First-principles data

With r2SCAN meta-GGA, we obtain for an O atom (bonded to 4 In; 2.41 Å from the defect) at interstitial H (charge +1; as a hydroxyl; nearest metals Ga at 2.2 Å, Ga at 2.5 Å, In at 2.7 Å, In at 2.8 Å and Ga at 2.8 Å) in amorphous In-Ga oxide (In:Ga = 2:1) (remark: not checked against measurements; a learned potential made the glass; without the cell's charged background, about 0.2 eV higher per unit of positive charge; with the core hole its sign may differ) an initial-state O 1s binding-energy shift (relative to its element's mean in the defect-free film) of 0.21 eV and an initial-state O 1s binding-energy shift (relative to the same atom without the defect) of 0.04 eV. With r2SCAN on HSE06 geometries, we obtain for Mg on In's site next to interstitial F in bixbyite In2O3 [Ia-3] (charge -1, spin 1/2, on the In site with 6 O at a mean 2.18 Å, about C1 symmetry, nucleus: In with 6 O at 2.12 to 2.25 Å, 3.52 Å from the atom with the most spin) (remark: a lower, rearranged state exists; the isotropic part lacks core polarization) an isotropic ¹¹⁵In hyperfine coupling a of -20.2 MHz and an axial ¹¹⁵In hyperfine coupling b (A∥ = a + 2b) of 0.56 MHz.